According to HSE06, SrAl2Se4 (#66) has a theoretical smallest valence-to-conduction band gap at the same k-point of 4.089 eV.

At the evGW0@r2SCAN level, Li2ScTlS2Se2 (#1) shows a theoretical smallest valence-to-conduction band gap at the same k-point of 3.523 eV.